Simulation summary

Formula & Space group & Case & Functional & Remark & Result \\
\hline
ZrNb$_{2}$Ti$_{3}$Ge$_{2}$Si & Amm2, #38 & ε$_{biax}$ = +1.2% in the (010) plane & vdW-DF-cx & - & near-Fermi-level density of states (DOS, window half-width ≈ 0.2 eV) 0.347 states/eV per atom \\
VCoGe & P4/nmm, #129 & - & PBEsol & - & near-Fermi-level density of states (DOS, window half-width ≈ 0.2 eV) 0.405 states/eV per atom; polycrystalline shear modulus in the Voigt-Reuss-Hill approximation 59.56 GPa; Hill Young's modulus E$_{H}$ 159.9 GPa; stiffness matrix element C11 270.2 GPa; stiffness matrix element C12 135.2 GPa; stiffness matrix element C13 103.3 GPa \\
Ge3Si4C3 & Cm & +1.5% biaxial strain in the (100) plane, other dimensions held & AM05 & - & near-Fermi-level density of states (DOS, window half-width ≈ 0.2 eV) 0.095 states/eV per atom \\
SrCa6 & R-3 & - & r2SCAN & - & near-Fermi-level density of states (DOS, window half-width ≈ 0.2 eV) 1.419 states/eV per atom \\
ZrTiSe2Te2 & P-3m1 & - & rev-vdW-DF2 & - & near-Fermi-level density of states (DOS, window half-width ≈ 0.2 eV) 0.511 states/eV per atom \\
NbV5C4 & P4/m & - & LDA & - & near-Fermi-level density of states (DOS, window half-width ≈ 0.2 eV) 0.545 states/eV per atom \\
Co$_{2}$Al$_{3}$ & I4/mmm, #139 & - & LDA & - & near-Fermi-level density of states (DOS, window half-width ≈ 0.2 eV) 0.642 states/eV per atom; spin polarization P close to the Fermi level -12.77 %; largest local spin magnetic moment μ$_{spin}$ 0.279 Bohr magnetons \\
ordered La$_{2}$GeS$_{0.5}$Se$_{0.5}$ & Cmmm, #65 & external pressure of 1 GPa & r2SCAN & - & near-Fermi-level density of states (DOS, window half-width ≈ 0.2 eV) 0.244 states/eV per atom \\
Lu$_{6}$PdIn$_{2}$ & P$\bar{6}$2m, #189 & - & r2SCAN & - & near-Fermi-level density of states (DOS, window half-width ≈ 0.2 eV) 1.073 states/eV per atom \\
Ir$_{4}$Cd$_{3}$Si & I4/mmm, #139 & - & PBEsol & - & near-Fermi-level density of states (DOS, window half-width ≈ 0.2 eV) 0.366 states/eV per atom; polycrystalline shear modulus in the Voigt-Reuss-Hill approximation 49.48 GPa; Hill Young's modulus E$_{H}$ 137.5 GPa; stiffness matrix element C11 313.4 GPa; stiffness matrix element C12 139.8 GPa; stiffness matrix element C13 183.0 GPa \\
Cr$_{2}$NiSn$_{3}$ & Cmmm, #65 & - & PBEsol & - & near-Fermi-level density of states (DOS, window half-width ≈ 0.2 eV) 0.831 states/eV per atom; largest local spin magnetic moment μ$_{spin}$ 2.447 Bohr magnetons \\
Ag8Ga & I4/mmm & - & HSE06 & doubtful & near-Fermi-level density of states (DOS, window half-width ≈ 0.2 eV) 0.254 states/eV per atom \\
CaCo$_{2}$Pb$_{2}$ & I4/mmm, #139 & - & LDA & - & near-Fermi-level density of states (DOS, window half-width ≈ 0.2 eV) 0.641 states/eV per atom \\
TiNi4Al5 & P4/mmm & +1% biaxial strain in the (001) plane & r2SCAN & - & near-Fermi-level density of states (DOS, window half-width ≈ 0.2 eV) 0.467 states/eV per atom; strain energy E$_{s}$ 1.671 meV/atom; mean in-plane stress σ$_{∥}$ (positive = tensile) 2.220 GPa \\
Ag5Au3 & P4/mmm & on the lattice of Ag5Cu3 & SOGGA11 & - & near-Fermi-level density of states (DOS, window half-width ≈ 0.2 eV) 0.282 states/eV per atom \\
ordered Zr$_{2}$CTe$_{0.5}$Se$_{0.5}$ & P$\bar{6}$m2, #187 & - & HSE06 & - & near-Fermi-level density of states (DOS, window half-width ≈ 0.2 eV) 0.189 states/eV per atom \\
Cs$_{2}$MoBr$_{5}$I & I4mm, #107 & - & OFR2 & - & near-Fermi-level density of states (DOS, window half-width ≈ 0.2 eV) 0.667 states/eV per atom; spin polarization P close to the Fermi level 100 %; largest local spin magnetic moment μ$_{spin}$ 1.712 Bohr magnetons \\
Cs$_{2}$CrClBr$_{5}$ & I4mm, #107 & under biaxial strain of +2.4% in the (001) plane, other dimensions fixed & PBEsol & - & near-Fermi-level density of states (DOS, window half-width ≈ 0.2 eV) 1.130 states/eV per atom; spin polarization P close to the Fermi level 72.24 %; largest local spin magnetic moment μ$_{spin}$ 2.093 Bohr magnetons; strain energy E$_{s}$ 2.828 meV/atom; mean in-plane stress σ$_{∥}$ (positive = tensile) 0.499 GPa \\
MnFe$_{6}$Pd & Pmm2, #25 & - & BEEF-vdW & - & near-Fermi-level density of states (DOS, window half-width ≈ 0.2 eV) 0.879 states/eV per atom; spin polarization P close to the Fermi level -21.67 %; largest local spin magnetic moment μ$_{spin}$ 3.078 Bohr magnetons \\
SrNiRuGe$_{2}$ & I$\bar{4}$m2, #119 & ε$_{biax}$ = +0.8% in the (100) plane & SCAN & - & near-Fermi-level density of states (DOS, window half-width ≈ 0.2 eV) 0.320 states/eV per atom \\
CdSnSTe & I$\bar{4}$m2, #119 & - & HSE06 & - & near-Fermi-level density of states (DOS, window half-width ≈ 0.2 eV) 0.132 states/eV per atom \\
Ni3Au2AgIn2 & Amm2 & - & r2SCAN & doubtful: the average over energy may be far from the value at the Fermi level itself, and can even change the other way & near-Fermi-level density of states (DOS, window half-width ≈ 0.2 eV) 0.538 states/eV per atom \\
Sn$_{4}$CSi$_{3}$ & Amm2, #38 & under biaxial strain of +1% in the (001) plane, other dimensions fixed & OFR2 & - & near-Fermi-level density of states (DOS, window half-width ≈ 0.2 eV) 0.104 states/eV per atom \\
Ta5Cr4 & I4/mmm & - & r²SCAN-L & - & near-Fermi-level density of states (DOS, window half-width ≈ 0.2 eV) 0.871 states/eV per atom \\